Calculated properties

Zn2P2S6 (C2/m), As on S's site, site 8j at 0.25 0.33 0.25 by r²SCAN+rVV10 with HSE06 band edges (remark: further charges may be stable) -> trap level Et − Ev (0/+3) 0.64 eV, trap depth Ec − Et (0/+3) 2.54 eV, trap level Et − Ev (-1/0) 1.23 eV, trap depth Ec − Et (-1/0) 1.95 eV